Within MS0, HfAuIn intermetallic in F-43m (+2% biaxial strain in the (001) plane, other dimensions held) is found to have a strain-induced change in total energy of 14.39 meV per atom and an average in-plane stress (σ_xx + σ_yy)/2 (tensile > 0) of 5.169 GPa.